Task: estimate the PBE0-D3(BJ)/SMD//B3LYP-D4 result for Ge-Si bond oxidation in an aqueous medium with H₂O₂ as the oxidizing agent (SiGe represented by a GeH₃-SiH₃ cluster) (reactants plus 3 explicit H2O, etchant conc. 1 M, multistep oxidative route) (remark: this method missed its lab check; the change with temperature is unreliable; ωB97M-V's barriers for Ge and SiGe are far above those from measured etch rates).
Answer: log10(k_Eyring/s⁻¹) per bond at 80 °C with 1 mol/L etchant -6.6

Q: What does ωB97M-V/C-PCM//B3LYP-D4 give for Ge–Si bond oxidation in Ge(GeH₃)(SiH₃)(OH)-SiH₃ (SiGe model cluster) by aqueous HO₂⁻ (reactants plus 3 explicit H2O, etchant conc. 1 M, multistep oxidative route) (remark: this method missed its lab check; the change with temperature is unreliable; ωB97M-V's barriers for Ge and SiGe are far above those from measured etch rates)?
A: The log10(k_Eyring/s⁻¹) per bond at 80 °C with 1 mol/L etchant is 6.2.

Task: estimate the ωB97M-V/C-PCM//B3LYP-D4 result for the splitting of the germanium–hydrogen bond of GeH(SiH₃)₂–H (a cluster mimicking SiGe) by solvent water (direct mechanism in pure water, no adduct, 3 extra explicit H2O) (remark: this method missed its lab check; the change with temperature is unreliable; ωB97M-V's barriers for Ge and SiGe are far above those from measured etch rates).
Answer: log10 of the Eyring rate constant per bond (s⁻¹) in pure water at 80 °C -18.2 and log10 of the Eyring rate constant per bond (s⁻¹) in pure water at 160 °C -14.0

Q: What does r2SCAN-D4/SMD//B3LYP-D4 give for HF₂⁻ attack on a Si(OH)₃-OSi(OH)₃ cluster representing SiO₂ with Si–O bond rupture in aqueous medium (6 added explicit waters, c(etchant) = 1 mol/L, along the associative path) (remark: this method missed its lab check; the change with temperature is unreliable)?
A: The log10(k_Eyring/s⁻¹) per bond at 80 °C with 1 mol/L etchant is 5.9.

Q: What does r2SCAN-D4/SMD//B3LYP-D4 give for the aqueous oxidation of the Ge-Ge bond of GeH2(GeH3)-GeH3 (a cluster model of germanium) by H2O2 (3 further explicit waters, etchant at 1 mol/L, one-step oxidation) (remark: this method missed its lab check; the change with temperature is unreliable; B3LYP-D4 and ωB97M-V disagree, so the saddle may be misplaced; ωB97M-V's barriers for Ge and SiGe are far above those from measured etch rates)?
A: The log10(k_Eyring/s⁻¹) per bond at 80 °C with 1 mol/L etchant is -4.6.

Task: estimate the r2SCAN-D4/SMD//B3LYP-D4 result for the wet-etch step in which aqueous HF breaks the Al-N bond of [Al(OH)₃-NH₂]⁻ (model cluster for AlN at high pH) (3 added explicit waters, c(etchant) = 1 mol/L, via initial addition of the new group to the metal) (remark: this method missed its lab check; the change with temperature is unreliable; the metal has fewer neighbors than in many solids, so may react far more easily than its film; the metal may hold too few waters; ωB97M-V's barriers on metals are below measured ones).
Answer: log10(k_Eyring/s⁻¹) per bond at 80 °C with 1 mol/L etchant 11.0

Task: estimate the LC-ωPBE-D3(BJ)/SMD//B3LYP-D4 result for the aqueous cleavage of the Si-H bond of Si(SiH3)(PH2)(OH)-H (a cluster model of silicon with phosphorus) by F⁻ (3 added explicit waters, c(etchant) = 1 mol/L, along the associative path) (remark: this method missed its lab check; the change with temperature is unreliable; rough, as its top isn't a saddle).
Answer: log10(k_Eyring/s⁻¹) per bond at 80 °C with 1 mol/L etchant -3.0

Task: estimate the ωB97M-V/C-PCM//B3LYP-D4 result for aqueous-phase Ge–H bond breaking by F⁻ attack on a Ge(GeH₃)₃–H cluster representing germanium (3 extra explicit H2O, [etchant] = 1 M, direct route, no adduct) (remark: this method missed its lab check; the change with temperature is unreliable; ωB97M-V's barriers for Ge and SiGe are far above those from measured etch rates).
Answer: log10(k_Eyring/s⁻¹) per bond at 80 °C with 1 mol/L etchant -14.8

Task: estimate the PBE0-D3(BJ)/SMD//B3LYP-D4 result for the aqueous cleavage of the Si-Si bond of SiF-Si at a corner of a ten-atom cage cut from silicon and capped with H, as on a (111) face (a cluster model of silicon) by F⁻ (3 added explicit waters, c(etchant) = 1 mol/L, along the associative path) (remark: this method missed its lab check; the change with temperature is unreliable; rough, as its top isn't a saddle; B3LYP-D4 and ωB97M-V disagree, so the saddle may be misplaced).
Answer: log10(k_Eyring/s⁻¹) per bond at 80 °C with 1 mol/L etchant -1.5

Task: estimate the PBE0-D3(BJ)/SMD//B3LYP-D4 result for hydrolysis of the Hf–O bond in the HfO₂ cluster model Hf(OH)₂F-OHf(OH)₃ by H2O in aqueous solution (+3 explicit H2O, pure H2O, hydrolysis) (remark: this method missed its lab check; the change with temperature is unreliable; the metal has fewer neighbors than in many solids, so may react far more easily than its film; the metal may hold too few waters; ωB97M-V's barriers on metals are below measured ones; forms with a further bridge, which can be much lower, were left out).
Answer: log10 of the Eyring rate constant per bond (s⁻¹) in pure water at 80 °C 5.1 and log10 of the Eyring rate constant per bond (s⁻¹) in pure water at 160 °C 6.3

Q: What does ωB97M-V/C-PCM//B3LYP-D4 give for acid attack by H₃O⁺ on the H-rich nitride or polysilazane model cluster SiH₂(NH₂)-NHSiH₃ in water with hydrolysis of the Si–N bond (3 added explicit waters, c(etchant) = 1 mol/L, along the associative path) (remark: this method missed its lab check; the change with temperature is unreliable; probably overstates the barrier, as another protonated group would leave first; rough, as its top isn't a saddle; ωB97M-V's Si-N barriers are far below those from measured etch rates)?
A: The log10(k_Eyring/s⁻¹) per bond at 80 °C with 1 mol/L etchant is 9.2 and the log10(k_Eyring/s⁻¹) per bond at 160 °C with 1 mol/L etchant is 9.9.

Q: What does PBE0-D3(BJ)/SMD//B3LYP-D4 give for NbO(OH)₂–ONbO(OH)₂ + H₃O⁺(aq) (Nb–O acid hydrolysis, Nb₂O₅ cluster model) (hydrolytic pathway, 1 M etchant, 3 added explicit waters) (remark: this method missed its lab check; the change with temperature is unreliable; rough, as its top isn't a saddle; the metal has fewer neighbors than in many solids, so may react far more easily than its film; the metal may hold too few waters; ωB97M-V's barriers on metals are below measured ones; forms with a further bridge, which can be much lower, were left out)?
A: The log10(k_Eyring/s⁻¹) per bond at 80 °C with 1 mol/L etchant is 5.4 and the log10(k_Eyring/s⁻¹) per bond at 160 °C with 1 mol/L etchant is 4.5.

Task: estimate the ωB97M-V/C-PCM//B3LYP-D4 result for the breaking of the Si-N bond by NH₂O⁻(aq) in SiN_x modeled as the cluster Si(NHSiH₃)₂F-NHSiH₃ (3 added explicit waters, c(etchant) = 1 mol/L, along the associative path) (remark: this method missed its lab check; the change with temperature is unreliable; ωB97M-V's Si-N barriers are far below those from measured etch rates).
Answer: log10(k_Eyring/s⁻¹) per bond at 80 °C with 1 mol/L etchant 4.2

Q: What does DLPNO-CCSD(T)/CBS//B3LYP-D4 plus ωB97M-V/SMD solvation give for the hydrolytic cleavage in water of the silicon–chlorine bond on a halogen-etched silicon surface modeled as a SiH₂(SiH₃)–Cl cluster (extra explicit H2O: 3, medium: pure water, mechanism: associative) (remark: this method missed its lab check; the change with temperature is unreliable; rough, as its top isn't a saddle)?
A: The log10 of the Eyring rate constant per bond (s⁻¹) in pure water at 80 °C is 6.3 and the log10 of the Eyring rate constant per bond (s⁻¹) in pure water at 160 °C is 6.1.

Task: estimate the r2SCAN-D4/SMD//B3LYP-D4 result for the aqueous cleavage of the Si-H bond of SiH-H on an edge of a ten-atom cage cut from silicon and capped with H, as on a (100) face (a cluster model of silicon) by HF2⁻ (3 further explicit waters, etchant at 1 mol/L, associative path) (remark: this method missed its lab check; the change with temperature is unreliable; a structure keeps a stray imaginary mode; the vibrations don't confirm a saddle; B3LYP-D4 and ωB97M-V disagree, so the saddle may be misplaced).
Answer: log10(k_Eyring/s⁻¹) per bond at 80 °C with 1 mol/L etchant -4.3

Q: What does r2SCAN-D4/SMD//B3LYP-D4 give for the aqueous cleavage of the Ga-O bond of Ga(OH)2(H2O)-OZn(OH)(H2O)2 (a cluster model of an oxide of In, Ga, Zn or Sn, such as IGZO or ITO) by water (3 further explicit waters, in pure water, hydrolysis) (remark: this method missed its lab check; the change with temperature is unreliable; the metal has fewer neighbors than in many solids, so may react far more easily than its film; the metal may hold too few waters; ωB97M-V's barriers on metals are below measured ones; forms with a further bridge, which can be much lower, were left out)?
A: The log10 of the Eyring rate constant per bond (s⁻¹) in pure water at 80 °C is 6.0 and the log10 of the Eyring rate constant per bond (s⁻¹) in pure water at 160 °C is 6.0.